Computed values

Calculations on BeZnCd4Te6 (Cm) with HSE06 yield a transverse speed of sound in a polycrystal of 1.821 km/s and an elastic Debye temperature of 191.8 K.

Calculations on luzonite-type In0.75Ga0.25As (P-43m) with r2SCAN (remark: without LO-TO splitting) yield a top optical phonon of 229 cm⁻¹.

With PBEsol, we obtain for Al3P2As (C222) a lowest optical phonon at the zone centre (negative if imaginary) of 100.0 cm⁻¹, a mean electronic relative permittivity of 8.710, a mean lattice thermal conductivity at 300 K of 36.61 W/(m K), a mean lattice thermal conductivity at 300 K with a single isotope of each element of 36.61 W/(m K) and a long-wavelength refractive index (mean over directions) of 2.951.

With PBEsol+DMFT, we obtain for ZrPdSn (F-43m) a largest lasting moment of a d shell in the paramagnet of 0.019 μB and a largest instantaneous moment of a d shell of 0.805 μB.